{"compound": "Ga2NiY", "space_group": "Cmcm", "system": "Mn in dilute solid solution", "method": "r2SCAN", "remark": "it replaces Ga", "solution energy referenced to the solute chemical potential at saturation [eV]": 0.43, "change in volume on solute incorporation [Å³ per solute atom]": 2.0, "magnetic moment of the solute atom [Bohr magnetons]": 3.8}
{"compound": "AgLaSrTe3", "space_group": "Cmcm", "system": "(011) surface plane, terminated by Ag over Te", "method": "r²SCAN+rVV10", "position of filled surface states above the valence band edge [eV]": 0.48, "mean tensile surface stress (τ11 + τ22)/2 [N/m]": 0.4}
{"compound": "AgBi6S9", "space_group": "C2/m", "system": "neutral Bi vacancy, site 4i at 0.35 0 0.43, Bi-rich", "method": "r²SCAN+rVV10", "ΔEf without atomic relaxation [eV]": -0.06, "net magnetic moment change Δμ [Bohr magnetons]": 0.0}
{"compound": "Ga2Se5", "space_group": "C2/m", "system": "Ga-site vacancy (V_Ga), in the growth that favours it most", "method": "r²SCAN+rVV10 with HSE06 band edges", "remark": "By its imaginary polar vibration the perfect crystal would distort at 0 K, and these numbers are for the undistorted form", "formation energy at the VBM for charge state -3 [eV]": 3.14}
{"compound": "2H-molybdenum(IV) sulfide", "system": "Ti–N defect pair (Ti_Mo–N_S)", "method": "HSE06", "remark": "shallow levels aren't counted", "q_max (most positive stable charge) [e]": -1, "lowest stable charge state q_min [e]": -2}
{"compound": "Ag2S3Si", "space_group": "P2_1/c", "system": "(100) surface plane, terminated by Ag over S", "method": "r2SCAN", "surface formation energy [J/m²]": 0.31}
{"compound": "B4Ca2Ir5", "space_group": "Fmmm", "system": "(010) surface plane, terminated by 2 B over 4 Ir", "method": "r2SCAN", "workfunction [eV]": 5.38}
{"compound": "AuBa2Cu3Sb4", "space_group": "P-4m2", "system": "(112) surface plane, terminated by CuSb over Ba2CuAuSb2", "method": "r2SCAN", "mean tensile surface stress (τ11 + τ22)/2 [N/m]": 0.5}
{"compound": "vanadia", "space_group": "Pnma", "system": "O-site vacancy (v_O), site 4c at 0.29 0.25 0.88, in equilibrium with the phases into which the crystal would decompose", "method": "r²SCAN+rVV10 with HSE06 band edges", "remark": "further charges may be stable", "formation energy at the VBM for charge state +2 [eV]": -4.01, "formation energy at the VBM for charge state +1 [eV]": -1.33}
{"compound": "BaWS4", "space_group": "P21/c", "system": "(011) surface, ending in S over S, Ba, W and S, from the bulk band edges", "method": "r²SCAN+rVV10", "ionisation energy [eV]": 6.28}
{"compound": "strontium hexafluorozirconate", "space_group": "Cmme", "system": "(111) surface plane, terminated by F over F and ZrF, from the bulk band edges", "method": "r2SCAN", "electron affinity [eV]": 2.26}
{"compound": "indium tribromide", "space_group": "R-3", "system": "Br-site Se (Se_Br), in the growth that favours it most", "method": "r²SCAN+rVV10 with HSE06 band edges", "formation energy at the VBM for charge state +3 [eV]": -1.06, "formation energy at the VBM for charge state +2 [eV]": -0.17, "formation energy at the VBM for charge state +1 [eV]": 0.16, "formation energy at the VBM for charge state 0 [eV]": 1.37, "formation energy at the VBM for charge state -1 [eV]": 3.43}
{"compound": "tantalum(V) oxide", "space_group": "Pmmn", "system": "(010) surface plane, terminated by O over TaO, from the bulk band edges", "method": "HSE06", "ionisation energy [eV]": 7.94}
{"compound": "Hf3O8Sr2", "space_group": "C2/m", "system": "O-site vacancy (V_O), site 4i at 0.4 0 0.54, in the growth that favours it most", "method": "r²SCAN with HSE06 band edges", "remark": "further charges may be stable", "formation energy (EF = Eg/2) [eV]": -0.39}
{"compound": "AgBiCa", "space_group": "P6_3mc", "system": "Bi-site vacancy (V_Bi), in the growth that favours it most", "method": "r²SCAN+rVV10 with HSE06 band edges", "remark": "further charges may be stable", "formation energy (EF = Eg/2) [eV]": 2.30}
{"compound": "ordered Ba1.5Sr0.5ZnWO6", "space_group": "R3m", "system": "Zn-site vacancy (V_Zn), site 3a at 0 0 0.63", "method": "r²SCAN with HSE06 band edges", "number of unpaired electrons in the +4 charge state": 0.00, "number of unpaired electrons in the +3 charge state": 1, "number of unpaired electrons in the -2 charge state": 0.00}